formula; symmetry; case; method; remark; result
monoclinic ZrO2; -; Zr-site Mg (MgZr), net magnetization 1 μB (q = -1), 0 μB (q = -2); HSE06 hybrid DFT; "one charge is never the lowest (negative U); from an extrapolated curve; such values missed their lab check"; "E_rel (q = -1, from the q = -2 geometry) 1.13 eV; Huang–Rhys factor S for relaxation in charge state -1 from the geometry of charge state -2 27"
4H-SiC; P6_3mc; complex formed by a C-on-Si antisite and C-site Cl (CSi–ClC), C at the h site, Si at the k site, total moment 1 μB for q = +2 and 0 μB for q = +1, metastable geometry for q = +2; DD-r2SCAN; such values missed their lab check; "E_rel (q = +2, from the q = +1 geometry) 0.77 eV; Huang–Rhys factor S for relaxation in charge state +2 from the geometry of charge state +1 12; energy of the effective phonon mode at charge +2, 1D configuration coordinate for the +2/+1 transition 61 meV; E_rel (q = +1, from the q = +2 geometry) 0.47 eV; Huang–Rhys factor S for relaxation in charge state +1 from the geometry of charge state +2 7.6; energy of the effective phonon mode at charge +1, 1D configuration coordinate for the +2/+1 transition 56 meV"